| formula | case | functional | remark | highest occupied level of the slab (before the step, relative to vacuum) [eV] | lowest unoccupied level of the slab (before the step, relative to vacuum) [eV] |
|---|---|---|---|---|---|
| amorphous Si3N4 with 4.3 NH2 and 4.3 NH per nm² | etch step (*N)2(*NH)Si(OH) + H2O(g) → (*N)(*NH)Si(OH)2 + *NH (H2O breaking the Si-N back bond (to *N), with a neighbouring group of the surface as the proton's relay), at the Si that starts bonded to O at 1.64, N at 1.71, N at 1.79 and N at 1.86 Å, whose 1.86 Å bond breaks, 1.16 nm² cell | r2SCAN+rVV10 | one patch of a glass that a learned potential made; one site of one small amorphous model; the surface is metastable, as it has a lower form | -4.70 | -0.88 |